First-principles data

monoclinic indium gallium zinc oxide (InGaZnO₄) in P2/m, W_In-V_In complex, Ga and Zn ordered in rows, charge +1, spin 1/2, on the In site with 6 O at a mean 2.19 Å and the In site with 6 O at a mean 2.19 Å, about C1 symmetry, nucleus: Zn with 5 O at 1.97 to 2.20 Å, 2.02 Å from the atom with the most spin
functional: PBEsol on HSE06 geometries
remark: the isotropic part lacks core polarization
isotropic hyperfine coupling constant of ⁶⁷Zn: -24.7 MHz
⁶⁷Zn anisotropic hyperfine constant b (A∥ = a + 2b): 6.19 MHz

zinc oxide (ZnO), V_Zn-Hᵢ complex, charge +1, spin 1, about Cs symmetry, nucleus: Zn with 4 O at 1.94 to 2.02 Å, 2.02 Å from the atom with the most spin, mean of 2 alike
functional: DFT-HSE06
remark: the isotropic part lacks core polarization
isotropic hyperfine coupling constant of ⁶⁷Zn: -9.65 MHz
⁶⁷Zn anisotropic hyperfine constant b (A∥ = a + 2b): 1.18 MHz